Computed values

TASK run on complex of an O vacancy and 2 substitutional La (replacing 2 neighboring Hf) close to the amorphous HfO₂/amorphous In₂O₃ interface, at a depth of 1.0 Å in amorphous HfO₂ from interface 1 (remark: one site in one model; a metastable level in HSE06; the same calculation in HSE06 missed its lab check) finished: trap energy E_T − E_V for the +2/+1 transition, with respect to the a-In₂O₃ valence band = 0.87 eV, trap energy E_T − E_V for the +1/0 transition, with respect to the a-In₂O₃ valence band = 0.33 eV